Simulation summary

formula	case	theory	remark	C 1s core-level shift (CLS) relative to C bonded to 3 H and C in gas-phase Si(OEt)4 [eV]
low-cristobalite SiO<sub>2</sub> (101) facet carrying trimethylsilyloxy groups at 2.4/nm² and OH at 2.4/nm²	C atom (in a molecule with no bond to the surface; bonded to 3 H and C; one of 4 alike) of intact adsorbed Si(OEt)4, adsorption density 0.61 nm⁻²	PBEsol ΔSCF on r²SCAN+rVV10 geometries	not checked against measurements; one of several forms of this termination	-0.78